DFT results

Within HSE06 hybrid DFT, interstitial oxygen near the interface between amorphous HfO2 and the underlying amorphous InGaZn4O7 (0.3 Å into the amorphous HfO2 from interface 2, bonded to 1 O at charge +2, bonded to 1 Hf + 1 In + 1 Zn at charge -2, Fermi level at the VBM of amorphous InGaZn4O7, against O2 molecules) (remark: one site in one model; includes a wider rearrangement of the stack; not converged with the cell's size; not checked against measurements) is found to have a ΔH_f (q = -1) of 3.18 eV and a ΔH_f (q = -2) of 4.95 eV.

Within optB88-vdW//rev-vdW-DF2, atomic Si adsorbed on Si-terminated Mo3Si(110) precovered with 4.4 Cl per nm² (lateral cell area: 1.35 nm²) (remark: the same calculation in rev-vdW-DF2 missed its lab check on clean surfaces) is found to have a ΔE_form (ref. SiH4(g) and H2(g)) of -0.26 eV and a ΔE_ads relative to the clean surface (positive = weaker adsorption) of 0.13 eV.

a V_O defect in the vicinity of the interface between HfO2/SiO2 and Si0.75Ge0.25(001) coherently strained to Si (2.8 Å into the amorphous SiO2 from interface 1, the upper (001) face of Si0.75Ge0.25 against SiO2, at a site bonded to 2 Si, Fermi level at the VBM of Si0.75Ge0.25, against O2 molecules) was studied in HSE06 hybrid DFT (remark: one site in one model; not checked against measurements), where its ΔH_f (q = 0) equals 6.18 eV.

self-trapped holes (a peroxide at charge +2) in amorphous In-Ga-Zn oxide (In:Ga:Zn = 2:3:1) (localized within a few Å of a VBM O site, initially bonded to Ga (1.86 Å), Zn (1.88 Å) and In (2.06 Å), E_F = E_CBM, vs. the perfect film) was studied in HSE06 hybrid DFT (remark: a learned potential made the glass; not checked against measurements, and a related check on crystals missed; one site in one model), where its charged-state formation energy (q = +2) equals 3.41 eV.

Within r2SCAN meta-GGA, an oxygen vacancy (V_O) in the vicinity of the β-Ga2O3(-201)/amorphous Al2O3 interface (3.1 Å into the amorphous Al2O3 from interface 1, at a site bonded to 3 Al, Fermi level at the VBM of β-Ga2O3, against O2 molecules) (remark: one site in one model; not checked against measurements) is found to have a ΔH_f (q = +1) of 3.54 eV and a ΔH_f (q = 0) of 7.02 eV.

substitutional germanium (Ge_In) near the interface in an amorphous HfO2-on-In3GaZn2O8 stack, both layers amorphous (0.7 Å into the amorphous In3GaZn2O8 from interface 2, at a site bonded to 6 O, Fermi level at the VBM of amorphous In3GaZn2O8, against Ge and tetragonal In) was studied in HSE06 hybrid DFT (remark: one site in one model; a hybrid's energy for a metal is a doubtful reference; not checked against measurements), where its ΔH_f (q = +1) equals -2.07 eV, its ΔH_f (q = 0) equals 1.74 eV and its ΔH_f (q = -1) equals 4.49 eV.

Within HSE06 hybrid DFT, oxygen interstitial (O_i) in amorphous Ga-Zn oxide with Ga:Zn = 5:1 (site whose relaxed geometry at charge 0 is a peroxide anion, neighbors Ga at 1.92 and 2.02 Å for one O, Zn at 1.99 Å and Ga at 2.05 Å for its partner, E_F at the bottom of the conduction band, ½O2 as reference) (remark: a learned potential made the glass; not checked against measurements, and a related check on crystals missed; a single hole may be bound too weakly; one site in one model) is found to have a charged-state formation energy (q = -1) of -0.24 eV.

Within r2SCAN meta-GGA, interstitial O near the interface of amorphous Al2O3 on amorphous InGaZnO4 (1.5 Å into the amorphous InGaZnO4 from interface 2, bonded to 1 In + 2 O at charge +2, bonded to 1 Al + 1 Ga + 1 In + 1 Zn at charge -2, Fermi level at the VBM of amorphous InGaZnO4, against O2 molecules) (remark: one site in one model; not checked against measurements) is found to have a ΔH_f (q = +1) of 0.16 eV and a ΔH_f (q = 0) of 0.86 eV.

Al(CH3)2* on Al-terminated Al3Ta(110) precovered by N(CH3)2* at 3.6 nm⁻² (lateral cell area: 1.4 nm²) was studied in rev-vdW-DF2 (remark: this method missed its lab check on clean surfaces; the layer rearranges into a higher form than its reference, and a lower one may exist), where its ΔE_f (vs. Al(s), CH4(g), H2(g)) equals 0.84 eV and its ΔE_ads relative to the clean surface (positive = weaker adsorption) equals 0.16 eV.

a Ga vacancy near the interface of pseudomorphic Al0.25Ga0.75N on GaN(0001) (6.1 Å into the Al0.25Ga0.75N from interface 2, the N face, (000-1), of GaN against Al0.25Ga0.75N, at a site bonded to 4 N, Fermi level at the VBM of GaN, against α-Ga) was studied in r2SCAN meta-GGA (remark: one site in one model; the defect moves or rebonds away from this site; includes a wider rearrangement of the stack; not converged with the cell's size; not checked against measurements), where its ΔH_f (q = +4) equals 8.09 eV and its ΔH_f (q = +3) equals 7.56 eV.

CH2 adsorbed on Rh(111) precovered with 3.0 PF3 per nm² (1.01 nm² cell) was studied in rev-vdW-DF2 (remark: this method missed its lab check on clean surfaces), where its ΔE_form (ref. CH4(g) and H2(g)) equals 0.68 eV and its ΔE_ads relative to the clean surface (positive = weaker adsorption) equals 0.01 eV.

Within DD-PBE0, interstitial F in a non-crystalline In-Ga-Zn mixed oxide (In:Ga:Zn = 2:2:1 by moles of metal) (site where it relaxes to a fluoride ion in the -1 charge state, d(F–Zn) = 2.00 Å, d(F–In) = 2.20, 2.47 Å, E_F = E_C, μ_F = ½E(F2)) (remark: a learned potential made the glass; not checked against measurements; one site in one model; includes a lasting rearrangement of the glass) is found to have a charged-state formation energy (q = -1) of -3.57 eV.

Me-amd adsorbed on Ru(10-15) precovered with 17.7 Si per nm² (1.69 nm² cell, Me-amd: N,N'-dimethylacetamidinate) was studied in r²SCAN+rVV10//rev-vdW-DF2 (remark: the same calculation in rev-vdW-DF2 missed its lab check on clean surfaces; the surface itself rearranges; the layer rearranges into a lower form than its reference; the layer is metastable), where its E_f [CH4(g)/NH3(g)/H2(g) reference] equals 2.68 eV.

atomic O adsorbed on Al-terminated γ-TiAl(110) precovered with 13.9 N per nm² (lateral cell area: 1.37 nm²) was studied in RPBE//rev-vdW-DF2 (remark: the same calculation in rev-vdW-DF2 missed its lab check on clean surfaces; the surface itself rearranges; the layer rearranges into a lower form than its reference; an adsorbed state may be short-lived; the layer has a lower arrangement that the search missed; may include a further rebuilding of the surface), where its ΔE_form (ref. H2O(g) and H2(g)) equals -2.45 eV and its ΔE_ads relative to the clean surface (positive = weaker adsorption) equals -0.96 eV.

Within rev-vdW-DF2, atomic hydrogen adsorbed on molybdenum (321) with C6H6 preadsorbed at 1.2 per nm² (lateral cell area: 1.67 nm²) (remark: this method missed its lab check on clean surfaces) is found to have an energy of formation from H2(g) of -0.81 eV.

Within rev-vdW-DF2, SiCl3 on Ni-terminated δ-Ni2Si(100) (b < a < c setting) with 13.4 Si nm⁻² preadsorbed (lateral cell area: 1.05 nm²) (remark: this method missed its lab check on clean surfaces; the surface itself rearranges) is found to have an E_f [HCl(g)/SiH4(g)/H2(g) reference] of -3.52 eV and a ΔE_ads relative to the clean surface (positive = weaker adsorption) of 0.44 eV.